Li2InAlSe4 (I-4) / GGA-PBEsol / harmonic average of the effective mass of holes over crystal directions 0.579 m_0 / Hill-averaged shear modulus GH 15.04 GPa / E_VRH 39.62 GPa / elastic stiffness constant C11 48.22 GPa / elastic stiffness constant C12 25.86 GPa
Sr2CaSnTe2Se2 (P2/m) / GGA-PBEsol / harmonic average of the effective mass of holes over crystal directions 0.674 m_0 / Hill-averaged shear modulus GH 24.95 GPa / E_VRH 62.73 GPa / highest zone-center phonon frequency of the computed cell 211.8 cm-1 / enthalpy of mixing ΔH_mix from the P2/m end members Sr2CaSnTe4 and Sr2CaSnSe4 46.10 meV per atom / Poisson's ratio (Voigt–Reuss–Hill average) 0.257